| Formula | Case | Theory | Remark | Result |
|---|---|---|---|---|
| SiBr2I(a) → SiBr2(a) + I(a) step on the C49-TiSi2(021) slab terminated by Si (bulk cell with a < c < b) | - | rev-vdW-DF2 | this method missed its lab check; the surface itself rearranges; a bond is so stretched that an adsorbate may be little more than its pieces; a lower path, on which other bonds change too, may exist; the barrier may be far too high, as the path may not begin at the reactant's lowest pose | E_TS − E_IS, with the adsorbed reactant as initial state 0.50 eV |
| H2O(ads) → OH(ads) + H(ads) on Si-terminated Mo5Si3(110) | - | rev-vdW-DF2 | this method missed its lab check | E_TS − E_IS, with the adsorbed reactant as initial state 0.57 eV; E_TS − E(gas-phase reactant) 0.11 eV |
| the reaction CH3NC(CH3)NCH* → CH3NC(CH3)NC* + H* on Ru(10-15) | - | optB88-vdW//rev-vdW-DF2 | the same calculation in rev-vdW-DF2 missed its lab check | E_TS − E_IS, with the adsorbed reactant as initial state 0.49 eV |
| SiBr2Cl(ads) → SiBr2(ads) + Cl(ads) on Si-terminated Mo3Si(110) | - | rev-vdW-DF2 | this method missed its lab check | E_TS − E_IS, with the adsorbed reactant as initial state 0.42 eV |
| the reaction Ir(acac)3* → Ir(CH3C(O)CC(CH3)O)(acac)2* + H* on Ir(111) precovered with 5.0 O per nm² | 1.61 nm² cell, acac: acetylacetonate | RPBE//rev-vdW-DF2 | the reactant is unbound in this method, so this means little | E_TS − E_IS, with the adsorbed reactant as initial state 0.99 eV |
| the reaction CH3CHCH2* → CH3CHCH* + H* on Ni-terminated δ-Ni2Si(100) (axes b < a < c) | - | RPBE//rev-vdW-DF2 | - | E_TS − E_IS, with the adsorbed reactant as initial state 1.06 eV; E_TS − E(gas-phase reactant) 0.44 eV |
| *CH2CHC → *CHCHC + *H on the Al/Sc-terminated Al3Sc(111) facet | - | rev-vdW-DF2 | this method missed its lab check | E_TS − E_IS, with the adsorbed reactant as initial state 0.55 eV |
| the reaction HCO* → CH* + O* on Rh(111) precovered with 4.0 C per nm² | 1.01 nm² cell | optB88-vdW//rev-vdW-DF2 | the same calculation in rev-vdW-DF2 missed its lab check on clean surfaces' barriers; the layer rearranges into a higher form than its reference, and a lower one may exist | E_TS − E_IS, with the adsorbed reactant as initial state 1.57 eV; reverse activation barrier from the separately adsorbed products 1.54 eV; ΔE_a,app (covered − clean), with gas-phase reference states 0.46 eV |
| CH3C(C)NCCHN(a) → CH3C(C)NC(a) + HCN(a), CoAl(110), Al/Co termination | - | rev-vdW-DF2 | this method missed its lab check | E_TS − E_IS, with the adsorbed reactant as initial state 1.28 eV |
| HF* → F* + H* on Cu(111) | - | r2SCAN+rVV10//rev-vdW-DF2 | the same calculation in rev-vdW-DF2 missed its lab check | E_TS − E_IS, with the adsorbed reactant as initial state 0.77 eV; E_TS − E(gas-phase reactant) 0.57 eV |
| decomposition of adsorbed Al(CH3CH(CH2)CH3)Cl2 to surface-bound Al(CH3CH(CH2)CH3)Cl and one Cl adatom on the Al-terminated (100) surface of RuAl | - | optB88-vdW//rev-vdW-DF2 | the same calculation in rev-vdW-DF2 missed its lab check | E_TS − E_IS, with the adsorbed reactant as initial state 0.48 eV; E_TS − E(gas-phase reactant) -1.97 eV |
| reaction MoCp(NH)* → Mo(Cp)* + NH* on Mo/N-terminated β-Mo2N(001) | - | optB88-vdW//rev-vdW-DF2 | the same calculation in rev-vdW-DF2 missed its lab check | E_TS − E_IS, with the adsorbed reactant as initial state 1.05 eV |